First-principles data

| crystal | case | method | remark | result |
|---|---|---|---|---|
| hydrogen-terminated Si(001)-2×1 surface, in-plane strain +3.0% (positive = tensile) | reaction Ge2H6(g) + H* → GeH3* + GeH4(g) (exchange with a surface group; the molecule's Ge atom gives one of its own H atoms to the leaving group, and takes the surface's) at a surface Si atom, 2.51 nm² cell | RPBE//r2SCAN+rVV10 | not checked against measurements | E$_{ads}$ of the unreacted molecule (negative = bound) 0.35 eV; E(separated products) − E(separated reactants) 0.02 eV; reaction energy from separated reactants to adsorbed products, before desorption 0.17 eV; energy cost of desorbing the gaseous product from the surface -0.14 eV |
| a-SiO$_2$, surface OH number density = 4.1 per nm² | etch step (*O)2SiF2 + H2O(g) → (*O)SiF2(OH) + *OH (H2O breaking the Si-O back bond), at a site where one Si atom starts bonded to F at 1.58, F at 1.58, O at 1.59, O at 1.61 Å, 1.45 nm² cell | ωB97M-V//r2SCAN+rVV10 | not checked against measurements; one patch of a glass that a learned potential made; one site of one small amorphous model; the reference surface relaxed to a lower form; the surface is metastable, as it has a lower form | adsorption energy E$_{ads}$ prior to reaction, with negative values for exothermic adsorption -0.39 eV; reaction energy relative to the separated reactants -0.20 eV; minimum ΔE$_{rxn}$ over the sites sampled (separated reactants → product) -0.36 eV |